DFT results

compound & space group & system & functional & remark & result \\
\hline
InGaZnO4 & P2/m, no. 10 & In-on-Zn antisite, Ga and Zn ordered in rows, charge +1, atom: O with 4 In at 2.06 to 2.19 Å, 2.1 Å from the defect & PBEsol ΔSCF on r2SCAN geometries & such values missed their lab check & O 1s core-level shift relative to the same site in the perfect crystal 0.63 eV; O 1s XPS chemical shift vs. the mean of all oxygen sites in the defect-free crystal 0.39 eV \\
a-In–Ga–Zn–O with cation ratio In:Ga:Zn = 1:3:2 & - & O atom (neighbours Ga at 1.88 Å (which has 4 O), Ga at 1.91 Å (4 O), Ga at 1.96 Å (5 O)), defect-free, melt-quenched sample 4 & LAK ΔSCF on r2SCAN geometries & not checked against measurements; a learned potential made the glass & O 1s binding energy relative to the average for oxygen in the defect-free film 0.12 eV \\
Si(100)-(2×1), with one NH2 and one H on each dimer, and every NH2 on the same side of the row & - & O atom (in C5H8O2; bonded to H and C; accepting an H bond from N, donating an H bond to O) of reacted acetylacetone (enol) (inserted into a surface Si-Si bond), coverage 0.85 per nm² & HSE06 ΔSCF on r2SCAN+rVV10 geometries & not checked against measurements; other products may be lower & core-level O 1s binding-energy shift (relative to O bonded to H and C in gaseous Hacac) -1.50 eV \\
β-Si3N4 & P6_3/m, no. 176 & H-O pair (H_i–O_i), charge +1, atom: O with 1 H at 0.98 Å and 1 N at 1.49 Å, part of the defect & r2SCAN ΔSCF & such values missed their lab check & O 1s core-level binding energy shift relative to substitutional O on the N site in charge state +1 0.08 eV; initial-state O 1s binding-energy shift with respect to the O_N defect with charge +1 0.14 eV; core-hole screening contribution to the O 1s binding-energy shift with respect to substitutional O_N with charge +1 -0.06 eV \\
amorphous HfO2 on amorphous InGa3Zn2O8 & - & O atom (bonded to 1 Ga at 1.75 Å, 1 Zn at 2.00 Å and 1 In at 2.08 Å; 3.0 Å from the defect's centre; 1.8 Å into the amorphous InGa3Zn2O8 from the interface) at an O vacancy with added F (charge +1; 0.8 Å into the amorphous InGa3Zn2O8 from the interface) in a stack & PBEsol ΔSCF on HSE06 geometries & atoms' shifts narrowly missed their lab check; one small model of the interface; includes a wider rearrangement of the stack & O 1s chemical shift relative to the same atom in the absence of the defect 0.38 eV; initial-state component of the O 1s CLS vs. the same atom in the defect-free cell 0.30 eV; final-state contribution to the O 1s core-level shift relative to the same atom without the defect 0.08 eV \\
orthorhombic Hf0.5Zr0.5O2(100) on amorphous Al2O3 & - & O atom (bonded to 2 Hf at 2.07 to 2.15 Å and 1 Zr at 2.10 Å; 2.1 Å into the orthorhombic Hf0.5Zr0.5O2 from the interface) in a stack & PBEsol ΔSCF on HSE06 geometries & atoms' shifts narrowly missed their lab check; one small model of the interface; the alloy is an ordered stand-in & ΔEB(O 1s) relative to the average in the orthorhombic Hf0.5Zr0.5O2 interior -0.26 eV; initial-state part of the O 1s shift (relative to the mean line inside the orthorhombic Hf0.5Zr0.5O2) -0.31 eV; final-state (screening) part of the O 1s shift (relative to the mean line inside the orthorhombic Hf0.5Zr0.5O2) 0.05 eV \\
amorphous In-Ga-Zn oxide (In:Ga:Zn = 2:2:1) & - & O atom (neighbours Ga at 1.97 Å (which has 5 O), In at 2.17 Å (5 O), In at 2.32 Å (5 O), In at 2.33 Å (5 O)), defect-free, quenched sample 6 & HSE06 ΔSCF on r2SCAN geometries & not checked against measurements; a learned potential made the glass & O 1s binding energy relative to the average for oxygen in the defect-free film -0.02 eV \\
monoclinic HfO2(001) sandwiched between Ti3AlC(001) electrodes & - & O atom (bonded to 3 Hf at 2.04 to 2.24 Å; 4.7 Å into the monoclinic HfO2(001) from the electrode's outer plane) in a stack & PBEsol ΔSCF on r2SCAN geometries & atoms' shifts narrowly missed their lab check; one small model of the interface; the stack's own moments are left out; the shift's zero is unsure by a few tenths of an eV & O 1s core-level shift with respect to the mean binding energy 3–5.5 Å from the metal in m-HfO2(001) -0.18 eV; initial-state part of ΔEB(O 1s) w.r.t. the mean EB of sites 3–5.5 Å from the metal in monoclinic HfO2(001) -0.23 eV; contribution of final-state effects to the oxygen 1s core-level shift, measured from the mean line of atoms lying 3 to 5.5 Å from the metal in monoclinic HfO2(001) 0.05 eV \\
amorphous In-Ga-O with In:Ga = 2:1 & - & O atom (neighbours Ga at 1.91 Å (which has 4 O), Ga at 1.98 Å (5 O), In at 2.27 Å (6 O), In at 2.40 Å (3 O); 2.51 Å from the defect) at an O vacancy holding one H (charge -1; as H on metal; the missing O was bonded to 2 In and 1 Ga; nearest metals In at 1.4 Å, In at 1.9 Å, Ga at 2.2 Å, In at 3.4 Å and In at 3.4 Å) & HSE06 ΔSCF on r2SCAN geometries & not checked against measurements; a learned potential made the glass; metals trap two of the electrons, and in HSE06 such forms are almost never as stable as charge +1; without the cell's charged background, about 0.2 eV higher per unit of positive charge & O 1s binding energy relative to the average for oxygen in the defect-free film 0.29 eV \\
amorphous Ga-Zn-O with Ga:Zn = 5:1 & - & O atom (neighbours Ga at 1.77 Å (which has 4 O), Ga at 1.79 Å (4 O)), defect-free, melt-quenched sample 2 & LAK ΔSCF on r2SCAN geometries & not checked against measurements; a learned potential made the glass & O 1s binding energy relative to the average for oxygen in the defect-free film -0.88 eV \\
m-HfO2(001)/a-SiO2 heterostructure & - & O atom (bonded to 2 Hf at 1.91 to 1.99 Å with an angle of 158°; 2.6 Å from the defect's centre; 0.6 Å into the monoclinic HfO2 from the interface) at an O vacancy with added 2 H (charge -2; 1.2 Å into the monoclinic HfO2 from the interface) in a stack & PBEsol ΔSCF on HSE06 geometries & atoms' shifts narrowly missed their lab check; one small model of the interface & O 1s chemical shift relative to the same atom in the absence of the defect -0.87 eV; initial-state component of the O 1s CLS vs. the same atom in the defect-free cell -0.67 eV; final-state contribution to the O 1s core-level shift relative to the same atom without the defect -0.20 eV \\
amorphous In-Zn-O with In:Zn = 1:3 & - & O atom (of a hydroxyl; neighbours Zn at 2.05 Å (which has 4 O), Zn at 2.09 Å (4 O), Zn at 2.13 Å (5 O); H at 0.968 Å; 0.97 Å from the defect) at interstitial H (charge +1; as a hydroxyl; nearest metals Zn at 2.3 Å, Zn at 2.4 Å, Zn at 2.5 Å, Zn at 2.6 Å and Zn at 2.7 Å) & LAK ΔSCF on r2SCAN geometries & a learned potential made the glass; without the cell's charged background, about 0.2 eV higher per unit of positive charge & O 1s binding energy relative to the average for oxygen in the defect-free film 1.56 eV \\
Hf0.5Zr0.5O2/SiO2 on a (001)-oriented silicon substrate & - & O atom (bonded to 3 Hf at 2.04 to 2.15 Å; 1.3 Å into the amorphous Hf0.5Zr0.5O2 from the SiO2/Hf0.5Zr0.5O2 interface nearest the channel's lower face) in a stack & PBEsol ΔSCF on HSE06 geometries & atoms' shifts narrowly missed their lab check; one small model of the interface; a final state kept from drawing electrons into an empty level; includes this model's interface dipole & ΔEB(O 1s) relative to the average inside the amorphous SiO2 on the upper channel face -1.34 eV; O 1s core-level shift in the initial-state approximation, relative to the average for atoms inside the amorphous SiO2 covering the top face of the channel -0.13 eV; final-state contribution to the O 1s core-level shift relative to the mean line inside the amorphous SiO2 on the upper face of the channel -1.21 eV \\
amorphous In-Ga-Zn oxide (In:Ga:Zn = 3:1:2) & - & O atom (of those within 4 Å) whose 1s level changes most at an O vacancy (charge +2) & r2SCAN ΔSCF & not checked against measurements; a learned potential made the glass; without the cell's charged background, about 0.2 eV higher per unit of positive charge; some sites include a lasting rearrangement of the glass & site-averaged O 1s CLS (21 sites, site BE minus mean O BE in the defect-free film) 0.38 eV; O 1s core-level binding energy shift relative to the O average in the defect-free film (minimum over 21 sites) -0.47 eV; O 1s binding energy minus its mean over O atoms in the defect-free film, highest of 21 sites 1.21 eV; average O 1s binding energy shift of the 3 O atoms coordinated by 2 In, 1 Ga and 1 Zn, with respect to the O average in the defect-free film 0.46 eV; O 1s XPS binding energy shift from the oxygen average of the defect-free film, mean of the 3 sites coordinated to 2 In and 2 Zn 0.52 eV; average O 1s binding energy shift of the 3 O atoms coordinated by 3 In, with respect to the O average in the defect-free film -0.17 eV \\
alpha-quartz GeO2 & P3121 & vacancy of Ge, charge -2, atom: O with 1 O at 1.48 Å and 1 Ge at 1.82 Å, part of the defect & HSE06 ΔSCF on r2SCAN geometries & such values missed their lab check & O 1s BE shift vs. pristine crystal 0.36 eV \\
Mo(110), with half a layer of O in threefold hollows (2×1) & - & O atom (bonded to C) of intact adsorbed tricarbonyl(2,3-dimethylbutadiene)ruthenium, coverage 0.89 per nm² & r2SCAN ΔSCF on r2SCAN+rVV10 geometries & not checked against measurements; at best metastable, as a reacted form is lower & O 1s XPS chemical shift with respect to O bound to C in gas-phase Ru(DMBD)(CO)3, aligned to the vacuum level by adding the adsorbate-free surface's work function -1.25 eV; initial-state part of the O 1s shift (relative to O bonded to C in gaseous Ru(dmbd)(CO)3, after adding the adsorbate-free surface's work function) 0.72 eV; final-state (screening) part of the O 1s shift (relative to O bonded to C in gaseous Ru(dmbd)(CO)3, after adding the adsorbate-free surface's work function) -1.97 eV \\
bare AlN(10-10) & - & O atom (bonded to Mo) of intact adsorbed MoO2Cl2, coverage 1.08 per nm² & PBEsol ΔSCF on r2SCAN+rVV10 geometries & not checked against measurements; partly dissociated, with a bond stretched by over 18%; at best metastable, as a reacted form is lower; less sure, as electrons probably drifted into a level that the hole pulls down & ΔEB(O 1s) relative to Mo-bonded O in MoO2Cl2 gas -2.17 eV \\
clean m-HfO2(001) & - & O atom (in OH; bonded to H, and to 2 Hf of the surface) of reacted acetic acid (split into C2H3O (on Hf and O) and OH (on Hf)), coverage 0.95 × 10¹⁴ cm⁻² & HSE06 ΔSCF on r2SCAN+rVV10 geometries & not checked against measurements; the surface is metastable, as it has a lower form; other products may be lower & O 1s core-level shift (CLS) from the O with H and C as bonded neighbors in an isolated AcOH molecule -3.03 eV \\
cubic Y2O3 & Ia-3, no. 206 & vacancy-H pair (Vac_O–H_i), charge -1, atom: O with 4 Y at 2.21 to 2.29 Å, 2.5 Å from the defect & HSE06 ΔSCF on r2SCAN geometries & such values missed their lab check & O 1s BE shift vs. pristine crystal -0.38 eV \\
a-In–Ga–Zn–O with cation ratio In:Ga:Zn = 2:1:1 & - & O atom (neighbours Ga at 1.82 Å (which has 4 O), Zn at 1.99 Å (4 O), In at 2.09 Å (5 O); 2.85 Å from the defect) at an O vacancy (charge +2; the missing O was bonded to 2 In and 1 Ga; nearest metals In at 2.2 Å, Ga at 2.9 Å, Zn at 3.2 Å, In at 3.4 Å and Ga at 3.8 Å) & LAK ΔSCF on r2SCAN geometries & not checked against measurements; a learned potential made the glass; without the cell's charged background, about 0.2 eV higher per unit of positive charge & O 1s binding energy relative to the average for oxygen in the defect-free film 0.27 eV \\
amorphous La2O3 film on amorphous SiO2 & - & O atom (bonded to 2 Si at 1.63 Å with an angle of 155°; 1.0 Å into the amorphous SiO2 from the interface) in a stack & PBEsol ΔSCF on HSE06 geometries & atoms' shifts narrowly missed their lab check; one small model of the interface; includes this model's interface dipole & O 1s XPS peak shift towards higher binding energy from the average position inside the amorphous La2O3 3.24 eV; initial-state shift ΔEB of the O 1s level relative to its mean in the interior of the amorphous La2O3 1.52 eV; ΔBE(O 1s) from final-state screening (vs. a-La2O3 interior average) 1.72 eV \\
In2O3 in the amorphous state & - & O atom (of a hydroxyl; neighbours In at 2.18 Å (which has 5 O), In at 2.20 Å (6 O), In at 2.25 Å (5 O); H at 0.972 Å; 0.97 Å from the defect) at interstitial H (charge +1; as a hydroxyl; nearest metals In at 2.6 Å, In at 2.6 Å, In at 2.7 Å, In at 3.1 Å and In at 3.3 Å) & r2SCAN ΔSCF & a learned potential made the glass; without the cell's charged background, about 0.2 eV higher per unit of positive charge & O 1s binding energy relative to the average for oxygen in the defect-free film 2.10 eV \\
corundum (Al2O3) & - & Al-site Hf, charge +1, atom: O with 3 Al at 1.85 to 2.02 Å and 1 Hf at 1.97 Å, 2.0 Å from the defect & HSE06 ΔSCF on r2SCAN geometries & such values missed their lab check & O 1s BE shift vs. pristine crystal 0.70 eV \\
SiO2/4H-SiC(11-20) stack & - & O atom (bonded to 1 C at 1.37 Å and 1 Si at 1.66 Å with an angle of 114°; bonded to the added C; 2.8 Å into the amorphous SiO2 from the interface) at interstitial C (charge +2; 3.9 Å into the amorphous SiO2 from the interface) in a stack & PBEsol ΔSCF on HSE06 geometries & atoms' shifts narrowly missed their lab check; one small model of the interface; includes a wider rearrangement of the stack; not converged with the cell's size & O 1s chemical shift relative to the same atom in the absence of the defect 0.72 eV; initial-state component of the O 1s CLS vs. the same atom in the defect-free cell 1.06 eV; final-state contribution to the O 1s core-level shift relative to the same atom without the defect -0.34 eV \\